DFT results

Rb2AgBr3Cl (space group Amm2)
functional: PET-OMat-S (machine-learned potential)
energy of formation: -1.32 eV per atom

IrSrBa$_2$O$_6$ (space group C2/m)
functional: MACE-MPA-0 (machine-learned potential)
energy of formation: -2.20 eV per atom

ordered Hf$_{0.25}$Zr$_{0.75}$S$_2$ (space group P2/m)
functional: MACE-MPA-0+D3(BJ) (machine-learned potential)
energy of formation: -1.65 eV per atom

Ir2AuSi2 (space group I4/mmm)
functional: PET-OMAD-S (machine-learned potential)
energy of formation: -0.46 eV per atom

K$_2$HOCl (space group P2$_1$/m)
functional: TM
remark: doubtful: it includes the strain energy of another functional's geometry
energy of formation: -1.63 eV per atom

TaAlTiNaO$_6$ (space group R3)
functional: GGA-PBEsol
energy of formation: -2.74 eV per atom

Zr4CrZn3 (space group P4/mmm)
functional: GGA-PBEsol
energy of formation: -0.18 eV per atom

IrNbTaTi (space group F$\bar{4}$3m)
functional: HSE
remark: doubtful: it includes the strain energy of another functional's geometry
energy of formation: -0.56 eV per atom